{"formula": "otherwise H-covered Si(001)-2×1", "case": "reaction SiH2Cl2(g) → SiH2Cl* + Cl* (dissociative adsorption) at the two atoms of one dimer (bare Si and bare Si), 2.36 nm² cell", "xc": "RPBE//r²SCAN+rVV10", "remark": "not checked against measurements", "energy of adsorption before reaction, with negative values for bound states [eV]": 0.12, "energy of the product relative to the separated reactants [eV]": -1.67}
{"formula": "gas-phase EI fragmentation pathway V(SiH3)Cl3 + e⁻ → V(SiH3)Cl2 + Cl⁺ + 2e⁻", "xc": "ωB97M-V//ωB97X-D3(BJ)", "remark": "not checked against measurements", "thermochemical threshold at 0 K [eV]": 16.32}
{"formula": "CuAu-I ordered InGaAs2", "sg": "#115", "case": "oxygen on the arsenic site, In and Ga in alternate (001) planes (the real alloy is mostly random), charge +1, atom: As with 2 Ga at 2.41 to 2.49 Å and 2 In at 2.64 to 2.66 Å, 4.6 Å from the defect", "xc": "DFT-r2SCAN", "As Bader charge q (ground state) [e]": -0.69, "Δq_Bader(As) relative to the pristine bulk [e]": 0.00}
{"formula": "an interstitial O2 molecule in amorphous In-Ga oxide (In:Ga = 2:1)", "case": "at a site beside a void where it rests at charge 0 as a triplet O2 molecule, with O bonded to In at 2.40 Å, and O bonded to In at 2.63 Å, Fermi level at the conduction band minimum, against O2 gas", "xc": "DD-PBE0", "remark": "a learned potential made the glass; not checked against measurements, and a related check on crystals missed; without dispersion; one site in one model", "E^f (q = 0) [eV]": 1.52, "E^f (q = -1) [eV]": -0.16, "E^f (q = -2) [eV]": -0.73}